First-principles data

Within r²SCAN, La2MnNi3Sb4 in P-4m2, tetragonal is found to have a NN Ni–Sb separation of 2.55 angstrom, a NN Mn–Sb separation of 2.67 angstrom and a NN La–Sb separation of 3.40 angstrom.
Na2AgAcCl6 in R3, rhombohedral was studied in r²SCAN+rVV10, where its electric field gradient (EFG) Vzz at silver nuclei equals 1.80 ×10²¹ V/m², its Ag-site field-gradient asymmetry parameter equals 0.00, its electric field gradient (EFG) Vzz at actinium nuclei equals 11.8 ×10²¹ V/m² and its Ac-site field-gradient asymmetry parameter equals 0.00.
Zr6MnGe2 in P-62m, hexagonal was studied in r²SCAN, where its number of electrons in occupied 4d states per Zr atom equals 3.1, its zirconium 4d band centre (filled states only, Fermi level at zero) equals -1.55 eV, its number of electrons in occupied 3d states per Mn atom equals 5.7, its manganese 3d band centre (filled states only, Fermi level at zero) equals -2.39 eV, its number of electrons in occupied 4s states per Ge atom equals 1.4 and its germanium 4s band centre (filled states only, Fermi level at zero) equals -8.70 eV.
BaGaF5 in P2_1, monoclinic was studied in r²SCAN with spin–orbit coupling, where its magnitude of the valence-band spin splitting equals 0.00 meV and its spin splitting of the conduction band equals 0.00 meV.